First-principles data

1. Ba2CaZn3O3S3 (space group R3), -3% biaxial strain in the (0001) plane: r2SCAN lowest optical phonon at the zone centre (negative if imaginary) 59.42 cm⁻¹, mean electronic relative permittivity 4.614, long-wavelength refractive index (mean over directions) 2.148, birefringence (extraordinary less ordinary index) -0.174
2. tetragonal CuZn2GaTe4 (space group I-42m): r2SCAN energy of formation -0.5 eV/atom
3. Zr2InZn (space group P4/mmm): PBEsol bulk modulus 107 GPa
4. orthorhombic AuZn (space group Pmma): PBEsol density of states within about 0.4 eV of the Fermi level 0.235 states/eV per atom, highest zone-centre vibration of the computed cell 176.8 cm⁻¹